Simulation summary

r2SCAN+rVV10 gives a surface Ir atom (bonded to 9 Ir, and to Cl of the adsorbate; 0.1 Å above the adsorbate-free surface's top heavy atom; one of 2 alike) beside intact adsorbed TiCl4 on adsorbate-free Ir(111) (adsorbed at a surface density of 0.98 × 10¹⁴ per cm²) a shortest Ir–Ir bond length of 2.70 Å, a longest Ir–Ir bond length of 2.78 Å and a surface–adsorbate Ir–Cl bond length of 2.41 Å.